| Crystal | Symmetry | Method | Calculated band gap [eV] |
|---|---|---|---|
| Ge2Bi2Se5 | Cm, No. 8 | hybrid DFT (HSE06) | 0.8 |